DFT results

Formula & Symmetry & System & Functional & Remark & Surface formation energy [J m-2] \\
\hline
LaCu$_{2}$P$_{2}$ & I4/mmm & (101)-oriented surface, 11.0 Å slab & HISS & doubtful: it includes the strain energy of another functional's geometry & 1.0 \\
Ca$_{2}$Pd$_{3}$ & P4/mbm & (101)-oriented surface, 10.7 Å slab & HSE06 & doubtful: it includes the strain energy of another functional's geometry & 0.9 \\